Simulation summary

r2SCAN run on ScFe₂Si₂(103) surface [#139] finished: E_vac − E_F = 4.14 eV
HSE06 run on YAlO₃ [#62] finished: calculated E_gap = 7.36 eV
r²SCAN+rVV10 run on Ag₂CuTaTe₄ [#111] finished: E_f = -0.25 eV per atom
r2SCAN run on La₂InGe₂ [#127] finished: bulk modulus = 61 GPa
HSE06 run on chalcopyrite LiGaTe₂ [#122] finished: calculated E_gap = 2.52 eV [lab value: band gap 2.31 eV (chalcopyrite)]
r²SCAN+rVV10 run on Tl₄SI₂(130) surface [#55] finished: surface formation energy = 0.24 J/m²
r²SCAN+U run on LaVO3 [Pnma] finished: D_calc = 6.51 g cm⁻³, formation energy with respect to competing phases = -61 meV/atom
PBEsol+DMFT at 600 K with a fixed double counting, paramagnetic run on GdFe2B2 [I4/mmm] finished: PM-state E_gap (DMFT) = 0.0 eV, effective mass enhancement from dynamical mean-field theory = 1.84, DMFT Sommerfeld coefficient per mole of formula units = 33.3 mJ/(mol K²), largest DMFT instantaneous local moment m_inst along the spin quantisation axis = 1.87 μ_B, largest long-lived local moment along one axis in paramagnetic DMFT = 0.69 μ_B
r2SCAN run on Li₃AlF₆ [#33] finished: magnetic moment = 0.00 μB/atom
GW (G0W0 from r²SCAN) run on ScAlO₃ perovskite [#62] finished: calculated E_gap = 7.70 eV
r2SCAN run on FeCu2Al4 [I4/mmm] finished: maximum local moment m_max = 1.62 μ_B, net magnetization = 0.00 T, abs(P(E_F)) = 0.00 %, energy by which FM order is favored over the best competing order = -75 meV per magnetic atom
r²SCAN+rVV10 run on POBr₃(101) surface [#62] finished: surface formation energy = 0.13 J/m²
r2SCAN run on jadeite (NaAlSi₂O₆) finished: bulk modulus = 139 GPa [lab value: bulk modulus 143 GPa (jadeite, single crystal, 298 K, adiabatic)]
r²SCAN+U run on CrO₂ [#62] finished: magnetic moment = 0.67 μB/atom [lab value: CrO2 (P42/mnm): saturation moment per atom 0.667 μB (0 K)]
r2SCAN run on K₃BrCl₂ [#164] finished: E_f = -2.15 eV per atom
r²SCAN+U run on LiMn₁₀O₂₀ [#15] finished: magnetic moment = 1.00 μB/atom
r2SCAN run on Pd₃Cu₅(010) surface [#65] finished: surface formation energy = 1.71 J/m²
derived from diffusion Monte Carlo on cohesion (with LDA's fixed nodes) and from the RPA on formation and cohesion (on r²SCAN's orbitals) run on SrMg₂N₂ [#164] finished: cohesive-energy deficit in the random-phase approximation (RPA) = 0.08 eV per atom
HSE06 run on TlDySe₂ [#166] (remark: 4f moments left out) finished: magnetic moment = 0.00 μB/atom
r2SCAN run on FeAlSi2 [Cmcm] finished: E_f = -0.16 eV per atom
r2SCAN run on TaCo₂B₂(103) surface [#139], ISPIN = 1 finished: surface formation energy = 3.18 J/m²
r2SCAN run on Na₃AlAs₂(141) surface [#72] finished: surface formation energy = 0.47 J/m²
r2SCAN run on NbGaGe(010) surface [#63] finished: E_vac − E_F = 4.22 eV
r2SCAN run on Fe₁₃Ge₃ [#221] finished: D_calc = 8.14 g cm⁻³, formation energy with respect to competing phases = 31 meV/atom, crystal binding energy relative to isolated atoms = 4.55 eV per atom, total density of states (TDOS) at E_F = 0.65 per eV per atom